DFT results

We ran ωB97X-D3(BJ) on gaseous WSF4⁺ (doublet, cation of: tetrafluorosulfidotungsten) and found that its largest F–W–S bond angle is 116 degrees.
We ran ωB97X-D3(BJ) on gaseous WF6(SMe2) (name: (dimethyl sulfide)hexafluorotungsten) and found that its largest F–W–S bond angle is 142 degrees.